Simulation summary

harmonic transition-state theory on RPBE//rev-vdW-DF2 gives the step from cyclo[CCH$_{2}$CH$_{2}$CHCHCH$_{2}$CHCH]* and O* (initial state) to cyclo[CCH$_{2}$CH$_{2}$CHCCH$_{2}$CHCH]* and OH* (final state) on the Rh(100) facet a log10 k$_{fwd}$ (s⁻¹ per site, unit coverages) at 200 °C of 0.9, a log10 k$_{fwd}$ (s⁻¹ per site, unit coverages) at 300 °C of 3.0, a log10 k$_{fwd}$ (s⁻¹ per site, unit coverages) at 400 °C of 4.5 and a log₁₀(k_−1/s⁻¹), reverse step, per site with θ = 1 for each reacting adsorbate, T = 300 °C of 0.5.
harmonic transition-state theory on optB88-vdW//rev-vdW-DF2 predicts that the reaction Mo(CH2CHCH2)Cp(CO)2* → Mo(CH2CHCH2)(CO)2* + (Cp)* on Mo(321) (remark: the same calculation in rev-vdW-DF2 missed its lab check on barriers; an adsorbate's ring lies on the surface, and has nearly left its metal) has a base-10 logarithm of the forward reaction rate constant in s⁻¹ at 200 °C of 8.4, a base-10 logarithm of the forward reaction rate constant in s⁻¹ at 300 °C of 9.3 and a base-10 logarithm of the forward reaction rate constant in s⁻¹ at 400 °C of 9.9.